Simulation summary

| Compound | Case | Functional | Remark | avg. NN bond length at the Pb atom [angstrom] | off-centre displacement of lead [angstrom] | Average nearest-neighbor distance of the replaced atom in the undoped crystal [angstrom] |
|---|---|---|---|---|---|---|
| diamond-cubic Si (Fd-3m) with 3.12% of its atoms replaced by Pb (1.5×10²¹ cm⁻³) | periodic doping, neutral charge state, lattice vectors held at pristine r2SCAN values, -43m symmetry at the dopant | r²SCAN | not checked against measurements | 2.570 | 0.00 | 2.357 |